DFT results

We ran HSE06 hybrid DFT on a substitutional selenium atom in cubic diamond (C) (charge +1, spin 1/2, about Cs symmetry, nucleus: C with 4 C at 1.54 to 1.57 Å, 2.95 Å from the atom with the most spin, mean of 2 alike) and found that its smallest-magnitude principal value of the ¹³C hyperfine tensor is 36.7 MHz, its principal ¹³C hyperfine coupling constant of intermediate magnitude is 37.2 MHz, its ¹³C hyperfine tensor eigenvalue with the largest absolute value is 39.8 MHz and its core-polarization correction to the ¹³C Fermi-contact hyperfine coupling is 0.12 MHz.